compound; space group; case; method; G/A (ballistic) across (001) [×10¹⁵ S/m²]; G/A (ballistic) across (100) [×10¹⁵ S/m²]; G/A (ballistic) across (110) [×10¹⁵ S/m²]; G/A (ballistic) across (101) [×10¹⁵ S/m²]; G/A (ballistic) across (111) [×10¹⁵ S/m²]
tetragonal ScNiC₂; P4/nmm; r2SCAN-relaxed structure; LAK; 0.536; 0.526; 0.557; 0.539; 0.556